Calculated properties

crystal & symmetry & system & functional & remark & result \\
\hline
reaction NiCp(NO)(g) → Ni(s) + 5/2 C2H2(g) + NO(g) & - & - & ωB97M-V with measured sublimation enthalpies & this method missed its lab check & reaction enthalpy at 298 K 4.19 eV \\
reactant complex (RC) for the abstraction Ga(CH$_3$)$_3$(g) + NH$_2$(g) → Ga(CH$_2$)(CH$_3$)$_2$(g) + NH$_3$(g) & - & doublet state & ωB97X-D3(BJ) & - & C-H distance (bond that the reaction breaks) 1.09 Å; C-H Mayer bond order (bond that the reaction breaks) 0.97; N-H distance (bond that the reaction forms) 3.30 Å; N-H Mayer bond order (bond that the reaction forms) 0.00 \\
t-PbZr$_{0.5}$Ti$_{0.5}$O$_3$(001) (space group P4mm) between Co-terminated CoAl(001) electrodes in short circuit & - & 16 cation planes thick, ending in (Zr,Ti)O2 below and PbO above, ordered alloy, CsCl-type CoAl strained to fit the film, abrupt single-domain model & LDA on r2SCAN+rVV10 geometries & not checked against measurements; sensitive to spin; a band edge may be pinned at the Fermi level; a band edge is near the Fermi level in r2SCAN+rVV10, so carriers may spill into the film; such voltages were far off in lab checks, mostly with the wrong sign & built-in voltage (top electron barrier minus bottom, at zero displacement field) 0.23 V \\
bare GaN(10$\bar{1}$0) surface & - & ordered monolayer of the alcohol C10H5F17O (R-OH → RO* + H*, R = 1H,1H,2H,2H-perfluorodecyl, H* on a surface anion), 2.43 × 10¹⁴ molecules/cm², 2 per cell & optB88-vdW on rev-vdW-DF2 geometries & not checked against measurements & reaction energy per molecule (from the uncoated surface and the gas, negative if favourable) -3.61 eV \\
sinoite (Si$_2$N$_2$O) & - & aluminum–nitrogen defect pair (Al$_\text{Si}$–N$_\text{O}$), lowest-energy structure taken separately for each charge & HSE06 & the pair may not be bound; not checked against measurements & transition level above valence band (-1/-2) 3.51 eV; pressure coefficient of the transition level's height above the valence band (-1/-2) 2 meV/GPa; pressure coefficient of the transition level's depth below the conduction band (-1/-2) 56 meV/GPa \\
hexagonal La2O3 & P-3m1 & Y on La's site next to a vacancy of O, charge +1, spin 1/2, on the O site with 6 La at a mean 2.73 Å, about Cs symmetry, nucleus: Y with 6 O at 2.19 to 2.61 Å, part of the defect, 3.97 Å from the atom with the most spin & PBEsol on HSE06 geometries & the isotropic part lacks core polarization & isotropic ⁸⁹Y hyperfine coupling a -21.1 MHz; axial ⁸⁹Y hyperfine coupling b (A∥ = a + 2b) -2.61 MHz \\
gas-phase protolysis NbH3Cp2 + HI → NbH2Cp2I + H2 & - & - & PW6B95-D3(BJ)//ωB97X-D3(BJ) & the same calculation in ωB97M-V missed its lab check on transition metals' reaction enthalpies & reaction enthalpy at 298 K -102.6 kJ/mol \\
Ni2Si & Pnma & Cr migration by the interstitial mechanism, axes b < a < c & RPBE on r2SCAN geometries & not checked against measurements & migration barrier (along [010]) 1.11 eV; migration barrier (in all three dimensions) 1.28 eV; solution energy at the highest saddle (against bulk Cr) 4.52 eV \\